First-principles data

We ran r2SCAN+U on Ag8Ru8O27 in P-4m2 and found that its ρ is 6.73 g/cm^3, its energy above the convex hull of competing phases is 54 meV per atom and its DOS at the Fermi level is 0.05 per eV per atom.
When monoclinic Pb17BiTi6O36 in Pm is calculated with r2SCAN+rVV10, the ρ is 8.32 g/cm^3, the energy above the convex hull of competing phases is 119 meV per atom and the E_coh is 4.89 eV atom⁻¹.
When orthorhombic ordered W3Ge0.5Si0.5 in Pmma is calculated with r2SCAN, the ρ is 16.39 g/cm^3, the energy above the convex hull of competing phases is 36 meV per atom, the E_coh is 7.07 eV atom⁻¹ and the DOS at the Fermi level is 0.21 per eV per atom.
When orthorhombic ordered MnCoNiGe0.25Si0.75 in Cmmm is calculated with r2SCAN, the ρ is 7.71 g/cm^3, the energy above the convex hull of competing phases is 24 meV per atom, the E_coh is 4.70 eV atom⁻¹ and the DOS at the Fermi level is 0.27 per eV per atom.
We ran r2SCAN+rVV10 on triclinic MoAs23Te24Se23Br in P1 and found that its ρ is 5.40 g/cm^3, its energy above the convex hull of competing phases is 66 meV per atom, its E_coh is 2.82 eV atom⁻¹ and its DOS at the Fermi level is 0.00 per eV per atom.
We ran r2SCAN+rVV10 on tetragonal Cu3Ga4Se8 in P-4 and found that its ρ is 5.48 g/cm^3, its energy above the convex hull of competing phases is 8 meV per atom, its E_coh is 3.63 eV atom⁻¹ and its DOS at the Fermi level is 0.44 per eV per atom.
We ran r2SCAN on monoclinic Li17MnTiTa17O36 in Cm and found that its ρ is 9.38 g/cm^3, its energy above the convex hull of competing phases is 19 meV per atom and its E_coh is 6.35 eV atom⁻¹.
We ran r2SCAN on monoclinic K3Er2IrS6 in C2/m and found that its ρ is 4.94 g/cm^3 and its energy above the convex hull of competing phases is 93 meV per atom.
We ran r2SCAN on hexagonal Ti4C3Bi in P6_3/mmc and found that its ρ is 7.02 g/cm^3, its energy above the convex hull of competing phases is 62 meV per atom, its E_coh is 6.27 eV atom⁻¹ and its DOS at the Fermi level is 0.43 per eV per atom.
We ran r2SCAN on hexagonal IrCu in P6_3/mmc and found that its ρ is 16.24 g/cm^3, its energy above the convex hull of competing phases is 33 meV per atom, its E_coh is 5.46 eV atom⁻¹ and its DOS at the Fermi level is 0.84 per eV per atom.
We ran r2SCAN+rVV10 on tetragonal (CO2)(SO2F2) in P-42_1m and found that its ρ is 2.21 g/cm^3, its energy above the convex hull of competing phases is 11 meV per atom and its E_coh is 4.55 eV atom⁻¹.
We ran r2SCAN on CsCuAl2Se4 in Ima2 and found that its ρ is 3.71 g/cm^3 and its E_coh is 3.78 eV atom⁻¹.
We ran r2SCAN on monoclinic Ti5N6 in C2/m and found that its ρ is 4.86 g/cm^3, its energy above the convex hull of competing phases is 16 meV per atom, its E_coh is 6.53 eV atom⁻¹ and its DOS at the Fermi level is 0.29 per eV per atom.
When Tm2V2O7 in Fd-3m is calculated with HSE06, the ρ is 7.60 g/cm^3 and the energy above the convex hull of competing phases is 40 meV per atom.
When rhombohedral InNbO3 in R-3 is calculated with r2SCAN+rVV10, the ρ is 5.05 g/cm^3, the energy above the convex hull of competing phases is 87 meV per atom and the E_coh is 5.90 eV atom⁻¹.
When trigonal TiAg in P-3m1 is calculated with r2SCAN, the ρ is 7.44 g/cm^3, the energy above the convex hull of competing phases is 118 meV per atom, the E_coh is 3.71 eV atom⁻¹ and the DOS at the Fermi level is 0.70 per eV per atom.